compound, symmetry, system, functional, remark, principal value of A(¹⁹F) with the smallest magnitude [MHz], middle-magnitude ¹⁹F HFC tensor principal component [MHz], principal fluorine-19 hyperfine coupling of greatest magnitude [MHz], core contribution to the ¹⁹F Fermi-contact hyperfine coupling [MHz]
alpha-Al2O3, -, "F-vacancy pair (F(O)–V(O)), charge 0, spin 1/2, about C1 symmetry, nucleus: F with 3 Al at 1.77 to 2.07 Å, part of the defect, 2.53 Å from the atom with the most spin", HSE06 hybrid DFT, in a test radical the isotropic part was over 25% off the all-electron value, 1073, 1078, 1305, -29.8
wurtzite GaN, -, "F-vacancy pair (F(N)–V(Ga)), charge +2, spin 3/2, about Cs symmetry, nucleus: F with 3 Ga at 2.09 to 2.14 Å, part of the defect, 3.56 Å from the atom with the most spin", HSE06 hybrid DFT, a state with opposed spins is lower; the ground state is unsure; in a test radical the isotropic part was over 25% off the all-electron value, -1.71, -2.17, 4.67, -1.39
monoclinic InGaZnO4, P2/m, "F-F pair (F(O)–F(i)), Ga and Zn ordered in rows, charge +2, spin 1, on the O site with 2 Ga and 2 Zn at a mean 1.99 Å, about C1 symmetry, nucleus: F with 1 Ga at 1.89 Å and 2 Zn at 2.00 to 2.03 Å, part of the defect, 4.51 Å from the atom with the most spin", HSE06 hybrid DFT, the defect's images may have set the spin's place; in a test radical the isotropic part was over 25% off the all-electron value, -0.32, -8.06, 47.7, -13.5
sinoite (Si2N2O), -, "F-vacancy pair (F(O)–V(N)), charge -1, spin 1/2, about C1 symmetry, nucleus: F with 1 Si at 1.68 Å, part of the defect, 1.68 Å from the atom with the most spin", HSE06 hybrid DFT, in a test radical the isotropic part was over 25% off the all-electron value, 69.6, 79.2, 146, -8.89
zinc-blende Si0.5Ge0.5, -, "F interstitial (F(i)), an ordered alloy, charge 0, spin 1/2, about Cs symmetry, nucleus: F with 1 Si at 1.64 Å, part of the defect, 2.2 Å from the atom with the most spin", HSE06 hybrid DFT, this charge is never the stable one; in a test radical the isotropic part was over 25% off the all-electron value, 441, 441, 490, -2.19
quartz (SiO2), P3_221, "F-H pair (F(O)–H(i)), charge -1, spin 1/2, about C1 symmetry, nucleus: F with 1 Si at 1.68 Å, part of the defect, 2.79 Å from the atom with the most spin", HSE06 hybrid DFT, this charge is never the stable one; in a test radical the isotropic part was over 25% off the all-electron value, -13.6, -19.2, 149, -32.9
m-HfO2, -, "F-F pair (F(O)–F(i)), charge +1, spin 1/2, on the O site with 3 Hf at a mean 2.08 Å, about C1 symmetry, nucleus: F with 1 O at 2.13 Å, 3 Hf at 2.22 to 2.47 Å and 1 F at 2.29 Å, part of the defect, 2.13 Å from the atom with the most spin", HSE06 hybrid DFT, "a lower, rearranged state exists; in a test radical the isotropic part was over 25% off the all-electron value", 164, 168, 616, -102